hexagonal SiC (4H, P6₃mc) containing 7.6×10²⁰ Al atoms/cm³ in place of 1.56% of the C atoms, neutral dopants periodically arranged on hexagonal sites (4 Si neighbors, symmetry 3m), undoped lattice constants from r2SCAN, SOC omitted | r2SCAN (remark: not checked against measurements; another form is close in energy, and other methods may prefer it) | computed mean energy of the lowest minority-spin impurity band in the gap (above the valence band edge) 1.00 eV | computed bottom of the lowest minority-spin impurity band in the gap (above the valence band edge) 0.96 eV | computed top of the lowest minority-spin impurity band in the gap (above the valence band edge) 1.01 eV | filling of the lowest minority-spin dopant-induced band in the energy gap 100 % | share on Al of the lowest minority-spin impurity band in the gap 20 % | proportion of the lowest in-gap impurity band localised on the neighbours of Al (minority spin) 31 %
amorphous InGaZnO4, Ga atom (bonded to 4 O; 3.48 Å from the defect) at interstitial H (charge -1; as H on metal; nearest metals Zn at 1.7 Å, Ga at 1.9 Å, In at 3.0 Å, In at 3.3 Å and Zn at 3.4 Å) | r2SCAN (remark: not checked against measurements; a learned potential made the glass; usually not the lowest form at this charge; without the cell's charged background, about 0.2 eV higher per unit of positive charge; with the core hole its sign may differ) | initial-state gallium 1s core-electron binding energy minus its mean value in the film without defects -0.04 eV | Ga 1s binding energy shift without final-state effects, relative to the same atom in the absence of the defect -0.04 eV
gaseous Zn(OAc)2, name: bis(acetato)zinc | ωB97M-V without VV10//ωB97X-D3(BJ) (remark: not checked against measurements) | mean static electronic polarizability volume α′ 12.0 Å³
amorphous indium gallium zinc oxide with an atomic ratio of In:Ga:Zn = 4:2:3, O atom (neighbours Ga at 1.78 Å (which has 4 O), In at 2.05 Å (5 O)), quenched structure 4, no defects, broadening of 1 eV, energy axis shifted so the ZnO peak matches experiment | LAK with a full core hole on r2SCAN geometries (remark: not checked against measurements; a learned potential made the glass) | peak absorption cross section at the oxygen K edge (1st peak out of 4) 1.02 Mb | cross section at the 2nd of 4 maxima in the O K-edge NEXAFS 0.74 Mb | O K-edge XANES intensity at the top of peak 3 of 4 (as a cross section) 0.40 Mb | peak absorption cross section σ_peak at the oxygen K edge (4th peak out of 4) 0.42 Mb
substitutional Co on Al sites at the Σ3 (111)[1-10] STGB in CsCl-structured NiAl, solute concentration per unit boundary area: 3.52 nm⁻² | r2SCAN + Landauer transport (remark: this method missed its lab check on pure metals' clean boundaries; what a magnetic solute adds depends strongly on the functional; may not be converged) | excess specific resistance relative to the clean boundary 0.328 fΩ m² | resistance–area product (RA) 1.03 fΩ m² | mean electron reflectance 52.6 % | areal Landauer conductance 0.5119 ×10¹⁵ S/m²
surface reaction NH2NH_ads → NHNH_ads + H_ads on Ru(0001) with 9.8 × 10¹⁴ cm⁻² of preadsorbed F, supercell area of 1.02 nm² | RPBE//rev-vdW-DF2 (remark: not checked against measurements) | surface reaction energy ΔE, each adsorbate in its own cell 1.07 eV
H_O (one H on an O site) in amorphous In-Ga-Zn oxide with In:Ga:Zn = 2:3:1, H attached to both Ga (1.65 Å) and In (1.95 Å), 2.58 Å from the closest O, charge state q = 0 | r2SCAN (remark: a learned potential made the glass) | QB(H) -0.49 e
Si(100)-(2×1) slab fully F-capped at the dimers, one F per dimer atom, etch step (*Ge)SiF3 + F(g) → *Ge• + SiF4(g) (F• breaking the last Si-Ge back bond, from the Si side; once the site has reacted with 2 F2; Ge in place of two of the site's Si neighbours), 1.18 nm² supercell | RPBE//r2SCAN+rVV10 (remark: r2SCAN+rVV10 missed its lab check on barriers; no saddle was found; other bonds change too; semilocal DFT tends to lower or remove radicals' barriers) | overall barrier including desorption (largest rise from any state to a later one) 0.00 eV
gas-phase DI channel e⁻ + SeOF → 2e⁻ + SeO⁺ + F | PBE0-D3(BJ)//ωB97X-D3(BJ) (remark: not checked against measurements) | thermodynamic threshold (T = 0 K) 13.50 eV
reactant complex (RC) for ScCl3 + (CH3)2NNH2 → Sc(CH3N(CH3)NH)Cl2 + HCl (protolysis, gas phase), in the singlet electronic state | r2SCAN-D4//ωB97X-D3(BJ) (remark: not checked against measurements) | ΔH(298 K) relative to separated reactants -178.6 kJ/mol
initially bare α-Al2O3(0001), after adsorbing 2.9 HCl per nm², 1.37 nm² cell | r2SCAN+rVV10 | mean Bader charge before modification of surface O bonded to 1 H of the added atoms -1.71 e | mean atoms-in-molecules (AIM) Bader charge after the modification for surface O having 1 added H in its coordination shell -1.53 e | ⟨d(O–Al)⟩ of the intact back bonds before modification for surface O bonded to 1 of the added H atoms 1.791 Å | ⟨d(O–Al)⟩ of the intact back bonds after modification for surface O bonded to 1 of the added H atoms 1.960 Å
SiH3SiHSiH3(ads) on TaSi2(10-12) with Si termination | rev-vdW-DF2 (remark: an adsorbate has partly split; some starts fell apart, so it may be short-lived) | q_Bader(ads) -0.46 e | change in work function due to adsorption of one adsorbate per 1.53 nm² -0.12 eV | maximum harmonic vibrational wavenumber of the adsorbate 2141 cm-1
gas-phase dissociative ionization e⁻ + GeMe3(OiPr) → GeMe2(OiPr)⁺ + CH3 + 2 e⁻ | ωB97M-V//ωB97X-D3(BJ) (remark: not checked against measurements) | thermodynamic threshold (T = 0 K) 9.56 eV
*SiF3CH3 → *CH3 + *SiF3 on the Si-terminated (112) facet of tetragonal-phase WSi2 | RPBE//rev-vdW-DF2 (remark: not checked against measurements) | surface reaction energy ΔE, each adsorbate in its own cell -0.89 eV
4H-SiC (P6_3mc, no. 186), B interstitial (B_i), 4H polytype, charge +3, atom: C with 1 B at 1.74 Å and 4 Si at 1.93 to 2.05 Å, 1.7 Å from the defect | r2SCAN ΔSCF (remark: such values missed their lab check) | C 1s binding energy shift with respect to the corresponding site in the pristine bulk 2.19 eV | C 1s XPS chemical shift vs. the mean of all carbon sites in the defect-free crystal 2.22 eV | initial-state term of ΔEB(C 1s) (defective minus perfect crystal, same site) 2.30 eV | final-state contribution to the C 1s core-level shift relative to the same site in the perfect crystal -0.11 eV
reaction TiCpCl3* → TiCl3* + (Cp)* on Si-terminated C54-TiSi2(111) precovered with 8.8 Cl per nm², supercell area of 1.36 nm² | optB88-vdW//rev-vdW-DF2 (remark: the same calculation in rev-vdW-DF2 missed its lab check on clean surfaces' barriers; the surface itself rearranges; counts from the reactant's rearranged layer; the top may be too high, as its layer is in a higher form than the reactant's; the search may have missed a lower arrangement of the layer; may include a further rebuilding of the surface; a lower path may have been missed; only an estimate, as no saddle converged) | apparent activation energy relative to the gas-phase reactant 3.11 eV
amorphous SiO2 with 4.1 OH per 100 Å² of surface, reaction WF6 → WF5* + F* (opening one of the surface's Si-O bonds), surface cell area 1.45 nm² | ωB97M-V//r2SCAN+rVV10 (remark: not checked against measurements; one patch of a glass that a learned potential made; the slab has a lower form) | energy change of reaction from isolated reactants to adsorbed products -1.01 eV
Cu(111) (clean surface), reaction HfCp(NMe2)3 → C11H22HfN3* + H* (by C-H scission; HfCp(NMe2)3 = (cyclopentadienyl)tris(dimethylamido)hafnium) at a full inhibitor layer of iodoethane (bound by EtI → C2H5* + I*; 2.7 per nm²), less one molecule per cell,, surface cell area 1.48 nm² | r2SCAN+rVV10 | Bader net atomic charge of the reacting Cu at the saddle point 0.06 e | Bader net atomic charge of the reacting C at the saddle point 0.56 e | Bader net atomic charge of the reacting H at the saddle point -0.24 e
bare monoclinic HfO2(-111), ordered monolayer of the thiol C8H18S (R-SH → RS* + H*, R = octyl, H* on a surface anion), 4.58 molecules per nm², 2 per cell | rev-vdW-DF2 (remark: protons moved, so the layer isn't quite the equation's product) | tail gauche bond count 0 per cell | average number of bonds to the surface 1 per molecule | bond length ⟨r(S_mol–Hf_surf)⟩ 2.75 Å
TiN(001)/a-HfO2/TiN(001) MIM structure, Ti atom (bonded to 4 N at 2.00 to 2.12 Å and 1 O at 2.17 Å; 2.3 Å from the defect's centre; in the electrode's outer plane) at an N vacancy (in the electrode's outer plane) in a stack | LAK ΔSCF on r2SCAN geometries (remark: atoms' shifts narrowly missed their lab check; one small model of the interface; the stack has a lower, rebuilt form) | Ti 2p3/2 XPS peak position in binding energy (EF = 0, calibrated to one measured peak) 454.84 eV | Ti 2p CLS vs. the average BE in the defect-free electrode interior -0.22 eV
gas-phase reaction WOF4 → WF4 + O | a collision-limit estimate on ωB97M-V//PBE0-D3(BJ) (remark: not checked against measurements) | log10 of the upper-bound first-order rate constant (s⁻¹) in the high-pressure limit at 200 °C -55.6 | log10 of the upper-bound first-order rate constant (s⁻¹) in the high-pressure limit at 300 °C -42.8 | log10 of the upper-bound first-order rate constant (s⁻¹) in the high-pressure limit at 400 °C -33.8
wurtzite GaN alloyed with Sc at 33.3% of the cation sites, (0001) film, εxx = εyy = +2%, single SQS cell (Ga32Sc16N48), lowest unconstrained switching pathway found, 48 f.u. switched | r2SCAN+rVV10 | transition-state cell volume normalised by the number of cation sites 24.94 Å³ | c/a at the transition state 1.512 | computed E_gap (at the transition state) 2.37 eV
electron-induced cleavage of a free MgF(OH) molecule into neutral MgF, the OH⁺ fragment ion and 2 outgoing electrons | PBE0-D3(BJ)//ωB97X-D3(BJ) (remark: not checked against measurements) | thermodynamic threshold (T = 0 K) 17.33 eV
a-InZnO (In:Zn = 1:1), Zn atom (bonded to 5 O; 3.93 Å from the defect) at an O vacancy (charge +2; the missing O was bonded to 1 In and 3 Zn; nearest metals Zn at 1.9 Å, In at 2.1 Å, Zn at 2.2 Å, Zn at 3.1 Å and Zn at 3.2 Å) | r2SCAN (remark: not checked against measurements; a learned potential made the glass; without the cell's charged background, about 0.2 eV higher per unit of positive charge; with the core hole its sign may differ) | initial-state zinc 1s core-electron binding energy minus its mean value in the film without defects -0.30 eV | Zn 1s binding energy shift without final-state effects, relative to the same atom in the absence of the defect 0.08 eV
gas-phase dissociation WCp(CO)2(NO) → WCp(CO)(NO) + CO | PBE0-D3(BJ)//ωB97X-D3(BJ) (remark: not checked against measurements; a ground state's spin is unsure) | bond dissociation energy at 0 K 2.82 eV
BH2N(CH3)2 adsorbed on W(110) | r2SCAN+rVV10//rev-vdW-DF2 (remark: the same calculation in rev-vdW-DF2 missed its lab check) | adsorption energy ΔE_ads (exothermic negative) -3.13 eV | formation energy with BH3(g), NH3(g), CH4(g) and H2(g) as reference species -2.65 eV
surface reaction MoBr2* + H* ⟶ MoBr* + HBr* on the Mo(321) slab | RPBE//rev-vdW-DF2 (remark: the path may rise further; only an estimate, as no saddle converged) | activation energy relative to the separately adsorbed reactants 3.11 eV
hydrogen-free silicon oxycarbide glass with 9 atomic percent carbon (simulated as Si42C10O64), reaction Si-O + NH3 → Si-NH2 + H-O of one molecule with one Si-O bond, single reaction site picked for a low TS: breaking bond 1.67 Å, first shell of attacked Si 4 O, first shell of leaving O 2 Si, angle at leaving atom 158° | PBE0-D3(BJ) on r2SCAN+rVV10 geometries (remark: barely checked against measurements; the glass is a bond-switching model; probably about 0.2 eV too low, to judge by coupled cluster on molecules) | ΔE‡ (relative to the separated gas molecule and glass) -0.47 eV
a-InZnO (In:Zn = 5:1), O atom (bonded to 2 In and 1 Zn; to 3 In and 1 Zn without the defect; 3.12 Å from the defect) at an O vacancy holding one H (charge +1; as H on metal; the missing O was bonded to 1 In and 2 Zn; nearest metals In at 1.8 Å, Zn at 2.1 Å, Zn at 2.7 Å, In at 3.6 Å and In at 3.6 Å) | r2SCAN (remark: such values missed their lab check; a learned potential made the glass) | ¹⁷O C_Q 4.51 MHz | electric field gradient asymmetry parameter 0.58
borosilicate glass with four B to 15 Si (modelled as Si30B8O72), one Ar atom, at one cell's bottleneck, in a ring of 8 Si and 8 O atoms, centred 2.04 Å from the nearest atom of the undisturbed glass, closest contact Ar to O 2.73 Å | transition-state theory on r2SCAN+rVV10 (remark: not checked against measurements; the glass is a bond-switching model; uncertain by an order of magnitude or more; a real film may be far more permeable) | decadic logarithm of the gas permeability coefficient in mol·m⁻¹·s⁻¹·Pa⁻¹ for that cell at infinite dilution and 200 °C -22.9 | decadic logarithm of the gas permeability coefficient in mol·m⁻¹·s⁻¹·Pa⁻¹ for that cell at infinite dilution and 400 °C -20.1 | decadic logarithm of the gas permeability coefficient in mol·m⁻¹·s⁻¹·Pa⁻¹ for that cell at infinite dilution and 900 °C -17.2
gaseous CoS⁺, quintet, cation of: cobalt monosulfide | ωB97M-V//ωB97X-D3(BJ) (remark: the triplet is spin-contaminated, so the true gap may differ much) | triplet energy relative to the quintet (without ZPE) 0.36 eV
aqueous reaction with reactants H2O and Ge(OH)2(SiH3)2 and products Ge(OH)3(SiH3) and SiH4, un-ionized molecules at 1 M in pure water, without explicit solvation | ωB97M-V/SMD//B3LYP-D4 (remark: checked against only a few measurements) | Gibbs free energy of reaction at 25 °C -41.9 kJ/mol | ΔE_rxn (electronic) -25.1 kJ/mol